DFT results

OH-terminated bixbyite Y₂O₃(111) with a bridging OH density of 3.1 nm⁻², surface Y atom (bonded to 5 O, and to 2 C of the adsorbate; 1.6 Å below the adsorbate-free surface's top heavy atom) beside the adsorbed product of the step OH* + aniline → NHPh* + H2O, adsorbate coverage of 0.52 per nm² by HSE06 ΔSCF on r2SCAN+rVV10 geometries (remark: its lab check passed, but had no case like this; the product may have lower forms; less sure for a transition metal in a compound) -> ΔEB(Y 3d5/2) relative to the substrate line 0.22 eV